DFT results

bare β-Si3N4 (0001) surface, Cl atom (bonded to Si of the surface) of reacted SiHCl3 (split into Cl2HSi (on N and Si) and Cl (on Si)), coverage 0.67 per nm² by r2SCAN+rVV10 (remark: the surface is metastable, as it has a lower form; other products may be lower) => adsorbate–substrate bond distance d(Cl–Si) 2.02 Å, z − z(top heavy atom of the adsorbate-free surface) 1.5 Å
bare cubic TaN(100), distorted, Cl atom (bonded to Si) of intact adsorbed Si2Cl6, coverage 0.65 per nm² by r2SCAN+rVV10 (remark: the thin slab distorts; the surface is metastable, as it has a lower form; partly dissociated, with a bond stretched by over 18%) => r(Cl-Si) 2.07 Å, z − z(top heavy atom of the adsorbate-free surface) 4.2 Å